Calculated properties

amorphous In-Ga-Zn oxide (In:Ga:Zn = 1:4:1), O atom (bonded to 3 Ga at 1.90 to 1.94 Å), defect-free, quenched sample 7 by r²SCAN (remark: such values missed their lab check; a learned potential made the glass) => quadrupole coupling C_Q of ¹⁷O 5.56 MHz, field-gradient asymmetry η 0.33
wurtzite ZnO co-doped with Na (8.33% of cation sites) and In (8.33% of cation sites), σ = 0, Zn40Na4In4O48 SQS (one configuration), homogeneous P reversal, wurtzite → h-BN-like → inverted wurtzite by LDA (remark: the same calculation in r2SCAN+rVV10 missed its lab check; real films switch at far lower fields) => intrinsic coercive field from the path's steepest slope (forward) 13.1 MV/cm, intrinsic coercive field from the path's steepest slope (backward) 11.1 MV/cm
abstraction reaction Ga(C2H5)3 + NH2 → Ga(CH3CH)(C2H5)2 + NH3 in the gas phase by ωB97X-D3(BJ) => activation entropy at 298 K and 1 bar (from separated reactants, doublet path) -151.6 J/(mol K), zero-point contribution to the activation enthalpy (from separated reactants, doublet path) 3.0 kJ/mol
freestanding (011)-oriented monoclinic Hf0.5Zr0.5O2 (P21/c) thin film with a thickness of 8 cation layers, Hf and Zr ordered on alternate planes, 1 peroxide-forming O added to each side of the 38 Å² slab cell by r2SCAN on r2SCAN+rVV10 geometries (remark: not checked against measurements) => surface energy (mean of both faces, relative to the crystal and free O2 at 0 K) 1.72 J/m2, energy relative to the bulk monoclinic (P21/c) phase and free O2 at 0 K 503.5 meV per cation, energy change from the bare film (per O added as a peroxide, taking up O2, negative if favorable) 0.118 eV, magnitude of the difference between its faces' vacuum levels 0.14 eV
amorphous Ga2O3 network, reaction Ga-O + H2 → Ga-H + H-O of one molecule with one Ga-O bond, attack at the Ga of one GaO4 unit, 1.87 Å bond taken as typical, leaving O shared by 3 Ga at 111° and 121° to this bond by rev-vdW-DF2 on r2SCAN+rVV10 geometries (remark: not checked against measurements; a learned potential made the glass; other bonds change too; the search is unsure in glasses with a metal) => energy of the molecule beside the bond before it reacts (relative to the free gas and the empty glass) 1.02 eV
bare W(110), surface W atom (bonded to H and 10 W, and to C of the adsorbate; level with the adsorbate-free surface's top heavy atom; one of 2 alike) beside the adsorbed product of the step GaMe3 → GaMe2* + Me*, coverage 0.88 per nm² by r2SCAN+rVV10 (remark: the product may have lower forms) => bond length W-H 2.21 Å, shortest bond length W-W 2.70 Å, longest bond length W-W 3.15 Å, bond length W-C (to the adsorbate) 2.42 Å
amorphous In-Zn oxide (In:Zn = 1:2), In atom (neighbours O at 2.16, 2.18, 2.26, 2.29 and 2.59 Å; nearest metal Zn at 2.86 Å; 1.78 Å from the defect) with the most spin in its sphere at an O vacancy with one H 2.4 Å away (charge 0; as H on metal; the missing O was bonded to 2 In and 1 Zn; the metals nearest to the vacant site are In at 1.8 Å, Zn at 1.8 Å, In at 2.4 Å, In at 3.1 Å and Zn at 3.7 Å) by LAK on r2SCAN geometries (remark: not checked against measurements; a learned potential made the glass; the isotropic part lacks core polarization; this form is never the stable one in HSE06) => isotropic ¹¹⁵In hyperfine coupling 2717 MHz, principal ¹¹⁵In hyperfine value (smallest in size) 2632 MHz, principal ¹¹⁵In hyperfine value (middle in size) 2638 MHz, principal ¹¹⁵In hyperfine value (largest in size) 2881 MHz
gaseous Zr(MeCp)Me(OMe), name: methoxo(methyl)(methylcyclopentadienyl)zirconium by G0W0@ωB97X-D3(BJ)//ωB97X-D3(BJ) (remark: not checked against measurements) => binding energy of occupied level 7 (counted from the highest, with levels of like energy grouped) 12.8 eV, binding energy of occupied level 8 (counted from the highest, with levels of like energy grouped) 12.9 eV, binding energy of occupied level 9 (counted from the highest, with levels of like energy grouped) 12.9 eV, binding energy of occupied level 10 (counted from the highest, with levels of like energy grouped) 13.6 eV, binding energy of occupied level 11 (counted from the highest, with levels of like energy grouped) 14.6 eV, binding energy of occupied level 12 (counted from the highest, with levels of like energy grouped) 14.6 eV